| formula | space group | system | functional | result |
|---|---|---|---|---|
| Mg2Zn3Se2Te3 | R3m | (11-20) surface, 8.5 Å film | LDA | E$_{vac}$ − E$_{CBM}$ 3.72 eV |
| ZrPdGe | Pnma, #62 | - | GAM | ΔE$_{f}$ -0.81 eV atom⁻¹ |